Simulation summary

Within ωB97X-D3(BJ), gaseous LuS (name: lutetium monosulfide) is found to have a Hirshfeld charge on the Lu atom of 0.57 e, a Hirshfeld charge on the S atom of -0.57 e, a Hirshfeld spin population on the Lu atom of 0.91 and a Hirshfeld spin population on the S atom of 0.09. The reaction Si-O + HF → Si-F + H-O of one molecule with one Si-O bond in carbon-bridged OSG (SiCOH) with bridging CH2:O = 1:3 (model Si32C16O48H32) (attack at the Si of one SiO3C1 unit, 1.63 Å bond picked for low saddle-point energy, leaving O shared by 2 Si with a bridging angle of 138°) was studied in r²SCAN on r²SCAN+rVV10 geometries (remark: not checked against measurements; the glass is a bond-switching model), where its energy of the molecule beside the bond before it reacts (relative to the free gas and the empty glass) equals -0.37 eV. Within transition-state theory on r²SCAN+rVV10, tricarbonyl(trimethylenemethane)ruthenium adsorbed on a full inhibitor layer of acetic acid (bound by AcOH + OH* → C2H3O2* + H2O; 3.8 per nm²), less one molecule per cell, on disordered RuO2 layer on Ru(0001), with 3.8 OH per nm² (a model of ruthenium's native oxide) (1.57 nm² cell) (remark: not checked against measurements; one patch of a glass that a learned potential made; the reference layer relaxed to a lower form; with estimated vibrations) is found to have a Arrhenius activation energy of molecular desorption (250 °C) of 0.71 eV, a log10 of the prefactor of molecular desorption in s⁻¹ (250 °C) of 17.6, a log10 of the rate constant of molecular desorption in s⁻¹ (150 °C) of 9.1, a log10 of the rate constant of molecular desorption in s⁻¹ (250 °C) of 10.7 and a log10 of the rate constant of molecular desorption in s⁻¹ (350 °C) of 11.8. The reaction Mo(MeCp)(CO)2(NO) → O* + C8H7MoNO2* (Mo(MeCp)(CO)2(NO) = dicarbonyl(methylcyclopentadienyl)(nitrosyl)molybdenum) on clean (0001) facet of Co (at a gas pressure of 10 Pa, in a 0.84 nm² simulation cell) was studied in transition-state theory on rev-vdW-DF2//r²SCAN+rVV10 (remark: this method missed its lab check on sticking probabilities; other bonds change too; with estimated vibrations), where its Arrhenius activation energy of the reaction from the adsorbed state (250 °C) equals 0.56 eV, its log10 of the rate constant of the reaction from the adsorbed state in s⁻¹ (250 °C) equals 7.7, its log10 of the reverse rate constant in s⁻¹ (250 °C) equals -13.8 and its log10 of the reaction probability per collision (250 °C) equals 0.0. Within r2SCAN, vacancy-compensated Gd-doped Pca2₁ HfO2, Gd on 12.5% of cation sites and vacancies on 3.12% of O sites (film orientation (001), biaxial strain -2%, alloy model: one Hf28Gd4O62 SQS, domain state: single, tensor axes: 1 = long axis, 3 = P direction from the fluorite reference) (remark: not checked against measurements) is found to have an elastic constant C44 of 81 GPa, an elastic constant C55 of 71 GPa and an elastic constant C66 of 114 GPa. a Pca2_1 Hf0.5Zr0.5O2 (001) slab in vacuum (6 cation layers) (polar axis c, Hf and Zr in alternate planes, 1×2 cell, with 2 × (OH⁻ added on the positive face and H⁺ added on the negative face), doped with 1 Ti for Hf per 53 Å² cell, dopants in the middle layers) was studied in r²SCAN+rVV10 (remark: not checked against measurements), where its mean effective coordination number of Ti equals 5.1, its mean bond length of Ti equals 1.971 Å, its mean Bader charge of Ti equals 2.33 e and its mean change in the bond vectors far from the dopants equals 0.02 Å. thermal ALD of TiAl on Al-terminated γ-TiAl(110) from TiI4, then Al(N(CH3)2)3, then H2 (doses: 10 Pa for 2 s then 100 Pa for 10 s then 100 Pa for 10 s, with 5 s purges) was studied in a mean-field microkinetic model on rev-vdW-DF2 (worse than guessing on published processes) (remark: this model missed its lab check; saturation is unsure, as dense layers rebuild the surface; no growth of TiAl, with solid TiC favoured; that may be false, as this functional puts deposition too far uphill; not yet steady), where its net Al growth per cycle (100 °C) equals -0.0064 atoms/nm², its net Ti growth per cycle (100 °C) equals 0.00 atoms/nm², its net Al growth per cycle (200 °C) equals 0.00 atoms/nm² and its net Ti growth per cycle (200 °C) equals 0.00 atoms/nm². Within LAK on r²SCAN geometries, an In atom (bonded to 6 O; 2.60 Å from the defect) at interstitial H (charge -1; as a hydroxyl; nearest metals Zn at 2.2 Å, Zn at 2.4 Å, Zn at 2.4 Å, In at 2.6 Å and Zn at 2.7 Å) in a-InZnO (In:Zn = 1:3) (remark: such values missed their lab check, which had only other elements; a learned potential made the glass; it may ionize in a larger cell; metals trap two of the electrons, and in HSE06 such forms are almost never as stable as charge +1; includes a lasting rearrangement of the glass; the sign means little, as η is near 1) is found to have a quadrupole coupling C_Q of ¹¹⁵In of 209 MHz. Within r2SCAN, interstitial B in TiN (space group Fm-3m) (most stable site, B next to 3 N and 1 Ti) is found to have a Bader charge of B of 1.73 e and a Bader volume of B of 2.4 Å³. One N2 molecule in fluorosilicate glass (SiOF) with 7% F (modelled as Si36F8O68) (at one cell's lowest site, centred 3.11 Å from the nearest atom of the undisturbed glass, closest contact N to F 3.07 Å) was studied in r²SCAN+rVV10 (remark: not checked against measurements; the glass is a bond-switching model), where its solution energy (from the free gas, negative if bound) equals -0.30 eV and its zero-point correction to the solution energy equals 0.02 eV. Within ωB97M(2)//PBE0-D3(BJ), the gas-phase reaction CoCp(CO)(OH2) → CoCp(CO) + H2O (remark: this method missed its lab check; a ground state's spin is unsure) is found to have a bond dissociation enthalpy at 298 K of 23.5 kJ/mol. Within r²SCAN on r²SCAN+rVV10 geometries, a C atom (bonded to O and 2 C) of intact adsorbed acetone on O(2×2)/Ru(0001) surface with hcp-site O at 1/4 ML coverage (adsorption density 0.99 nm⁻²) is found to have a Bader charge of C (ground state) of 0.92 e, a Bader charge of C (with the core hole, counting its charge) of -0.20 e and an adsorbate's gain of Bader electrons with the core hole (which overstates the charge transfer) of 1.02.